Computed values

The (11-20) surface of MgPb3S2Se2 (space group R3m) (8.2 Å film) was studied in r²SCAN, where its ionization energy equals 5.04 eV.
Within r²SCAN, a neutral Pt vacancy (site 4 of 4) in Pt9CuIn2 (space group P4/mmm) (24-atom cell) is found to have a density of states within about 0.4 eV of the Fermi level of 0.739 states/eV per atom.
Within PBEsol, a neutral Sn vacancy (site 6 of 6) in Sn3Ge2 (space group C2) (30-atom cell) is found to have a density of states within about 0.4 eV of the Fermi level of 0.294 states/eV per atom.
Within SevenNet-0 (machine-learned potential), SnGe5Si2 (space group I-4) is found to have a bulk modulus of 54 GPa.
Within HISS, a (112̄0)-oriented surface of CaAgF₃ (space group R3c) (t_film = 5.9 Å) (remark: doubtful: it includes the strain energy of another functional's geometry) is found to have a surface energy of 0.38 J/m2.
Within HSE06, a (001) film of AuBiO2 (about 12 Å thick (on the ordered crystal's own axes)) is found to have a calculated smallest direct gap of 2.721 eV.
Rb2VCl3F (space group Immm) was studied in r2SCAN+D3(BJ)-ATM (remark: not the ground state; doubtful), where its mean electron mass equals 0.99 m_e.
Within GAM, a neutral H interstitial in BaLa2RuO6 (space group R-3) (40-atom cell) is found to have a calculated gap between filled and empty levels of 0.037 eV.
Co₂PtPd (space group P4/nmm) was studied in SevenNet-l3i5 (machine-learned potential), where its volume equals 13.4 Å³/atom.
Within rMS-RPBEl, a sodium-on-niobium substitution (Na_Nb) (12-fold site) in Nb₅Te₄ (space group I4/m) (1 out of 15) (remark: doubtful: it includes the strain energy of another functional's geometry) is found to have a substitution energy of 2.41 eV.
A (010)-oriented surface of YAu₆Al (space group C2/m) (t_film = 4.3 Å) was studied in r²SCAN (remark: doubtful), where its density of states within about 0.2 eV of the Fermi level equals 0.278 states/eV per atom.
A (112̄0)-oriented surface of LaPdSi (space group P6₃/mmc) (t_film = 4.2 Å) was studied in r²SCAN, where its surface energy equals 1.33 J/m2.
A neutral vacant tin site (Vac_Sn) (9-fold site) in Y₃NiSn₅ (space group P31m) (27-atom supercell, elemental reference states) was studied in MACE-MPA-0 (machine-learned potential), where its defect formation energy equals 0.66 eV.
Within PBEsol, a sulfur-on-chlorine substitution (S_Cl) in Fr₂SiCl₆ (space group Fm3̄m) (1 out of 24) (remark: doubtful: the cell isn't fully relaxed) is found to have a net spin moment of the cell of 1 μB and a largest spin moment on one atom of 0.490 μB.
Within r²SCAN, Nb substituting for Ti (site 4 of 4) in Ti4O7 (space group P-1) (1 in 16) is found to have a lattice constant a of 5.589 Å, a lattice constant b of 6.965 Å, a lattice constant c of 7.103 Å, a mean distance from the doped site to its 6 nearest neighbours of 2.066 Å and a change in volume per atom of 0.807 %.
Within HISS, a (100)-oriented surface of ordered PbSe₀.₈Te₀.₂ (space group I4/mmm) (t_film = 8.7 Å) is found to have a calculated smallest direct gap of 1.613 eV.
A ruthenium-on-iridium substitution (Ru_Ir) in Ca₂IrCuN (space group P4/mmm) (1 out of 6) was studied in optB88-vdW (remark: doubtful: it includes the strain energy of another functional's geometry), where its substitution energy equals 0.61 eV.
ordered Zn₀.₂Cd₀.₈Se₀.₈S₀.₂ (space group I4̄) was studied in HSE06, where its onset of strong absorption (10 per μm) equals 3.422 eV, its reflectance at 589 nm equals 20.23 %, its refractive index at 589 nm equals 2.601, its extinction coefficient at 589 nm equals 0.273, its refractive index at 193 nm equals 2.645 and its extinction coefficient at 193 nm equals 1.786.
The (100) surface of TaRuRhGe (space group I-4m2) (8.0 Å film) was studied in BEEF-vdW, where its calculated band gap equals 0.00 eV.
A cobalt-on-nickel substitution (Co_Ni) (next to 2 In, 6 Ni and 3 Sb) in Ni₆In₂SnSb (space group P6̄m2) (1 out of 24) was studied in PBEsol, where its substitution energy equals 0.33 eV.
Within r2SCAN+SOC, a tantalum-on-tungsten substitution (Ta_W) in Nb₅WC₃ (space group P3m1) (1 out of 4) is found to have a substitution energy of -1.03 eV.
Within HISS, a (100)-oriented surface of Nb₃MoCN₂ (space group Immm) (t_film = 6.5 Å) is found to have a calculated band gap of 0.00 eV.
Within HSEsol, the (101) surface of Ca5Ag4Zn (space group P4/mmm) (7.2 Å film) is found to have a work function of 3.21 eV.
A gold-on-platinum substitution (Au_Pt) in PtNiGe₂ (space group P2₁/m) (doped with 12.5% gold) was studied in r²SCAN, where its lattice constant a equals 5.448 Å, its lattice constant b equals 3.629 Å, its lattice constant c equals 6.077 Å, its mean distance from the doped site to its 10 nearest neighbours equals 2.742 Å and its change in volume per atom equals 0.771 %.